DFT results

| crystal | system | functional | distance between the Nb and I atoms whose bond is broken in the reaction [Å] | Mayer bond order of the Nb–I bond broken in the reaction | distance between the B and Cl atoms whose bond is broken in the reaction [Å] | Mayer bond order of the B–Cl bond broken in the reaction | Nb-Cl bond distance (bond that forms during the reaction) [Å] | Mayer bond order of the Nb–Cl bond formed in the reaction |
|---|---|---|---|---|---|---|---|---|
| intermediate species in the vapor-phase ligand exchange of NbI5 with BCl3 producing NbClI4 and BCl2I | 2S+1 = 1, both reactant-side and product-side bonds present | ωB97X-D3(BJ) | 2.85 | 0.77 | 1.91 | 0.85 | 2.64 | 0.54 |